| Crystal | System | Functional | Remark | Result |
|---|---|---|---|---|
| pair of neutral Tc and Bi atoms in vacuum | lowest state found, referenced to the free atoms | scalar-relativistic Hartree-Fock | not checked against measurements; lacks spin-orbit coupling, which matters here | interatomic potential at 1.2 Å 140.6 eV; interatomic potential at 1.3 Å 96.23 eV; interatomic potential at 1.4 Å 66.53 eV; interatomic potential at 1.5 Å 45.56 eV; interatomic potential at 1.6 Å 30.91 eV; interatomic potential at 1.8 Å 14.45 eV |
| pair of neutral F and Kr atoms in vacuum | lowest state found, referenced to the free atoms | scalar-relativistic r2SCAN | not checked against measurements | interatomic potential at 0.15 Å 10737.7 eV; interatomic potential at 0.2 Å 6249.0 eV; interatomic potential at 0.25 Å 3998.9 eV; interatomic potential at 0.3 Å 2635.1 eV; interatomic potential at 0.35 Å 1793.6 eV; interatomic potential at 0.4 Å 1260.3 eV |
| an isolated pair of neutral Hf and Pt atoms | lowest electronic state found, relative to the separate atoms | scalar-relativistic Hartree-Fock | not checked against measurements; lacks spin-orbit coupling, which matters here | interatomic potential at 1.8 Å 4.166 eV; interatomic potential at 2 Å 0.067 eV |
| single gas-phase pair of neutral Hf atoms | lowest state found, referenced to the free atoms | scalar-relativistic r2SCAN | not checked against measurements; lacks spin-orbit coupling, which matters here | interatomic potential at 1.1 Å 153.8 eV; interatomic potential at 1.2 Å 94.87 eV; interatomic potential at 1.3 Å 59.20 eV; interatomic potential at 1.4 Å 36.40 eV; interatomic potential at 1.5 Å 21.73 eV; interatomic potential at 1.6 Å 12.49 eV |